Calculated properties

Pb4CdS5 (space group R-3m)
functional: revPBE0
bulk elastic modulus: 58 GPa

Ca2Rh6GaSnGe2 (space group P-6m2)
functional: SevenNet-0 (machine-learned potential)
bulk elastic modulus: 135 GPa

Pt3Pd2Cu (space group P-3m1)
functional: DFT-PBEsol
bulk elastic modulus: 242 GPa

La3In2 (space group Immm)
functional: DFT-PBEsol
bulk elastic modulus: 47 GPa

ordered SrPdMnSi0.5Ge1.5 (space group C2)
functional: DFT-PBEsol
bulk elastic modulus: 81 GPa

Sc2SnAs (space group R-3m)
functional: SevenNet-0 (machine-learned potential)
bulk elastic modulus: 76 GPa

HfSb2 (space group I4/mcm)
functional: DFT-PBEsol
bulk elastic modulus: 100 GPa

Ti3GaN4 (space group Pm-3m)
functional: PET-OMAD-S (machine-learned potential)
bulk elastic modulus: 313 GPa

TiNb3C2N2 (space group I4/mmm)
functional: PET-MAD-S 1.6 (machine-learned potential)
bulk elastic modulus: 261 GPa

CdInAlSe4 (space group I-4)
functional: PET-OMat-S (machine-learned potential)
bulk elastic modulus: 28 GPa

Cd6S3SeTe2 (space group P3m1)
functional: Stillinger-Weber (force field)
bulk elastic modulus: 51 GPa

Cs2S2O5 (space group P1)
functional: DFT-r2SCAN
bulk elastic modulus: 15 GPa

NbPtCu4 (space group F-43m)
functional: DFT-HSE06
bulk elastic modulus: 192 GPa

MnHfO3 (space group R-3)
functional: MACE-MPA-0 (machine-learned potential)
bulk elastic modulus: 156 GPa

NbCo4Ga (space group F-43m)
functional: PET-OMat-S (machine-learned potential)
bulk elastic modulus: 198 GPa

MoSi2-type Ti2Pd (space group I4/mmm)
functional: DFT-r2SCAN
bulk elastic modulus: 152 GPa